Calculations on monoclinic Na2CdO2 [C2/c, no. 15] (ion: Na, by: vacancy, directions: 1) with r2SCAN (on a learned potential's structures, which DFT didn't relax again where its forces were small, with any size correction from that potential's own relaxations) yield a migration barrier for Na by vacancies of 0.27 eV.